Simulation summary

| Crystal | Symmetry | Case | Functional | Remark | Result |
|---|---|---|---|---|---|
| rhombohedral V3Mo2 | R-3m | at 3 GPa | PET-OMat-S (machine-learned potential) | without LO-TO splitting | top optical phonon 269 cm⁻¹ |
| cubic MoVW2 | F-43m | - | WC | - | volume 15.0 Å³ per atom |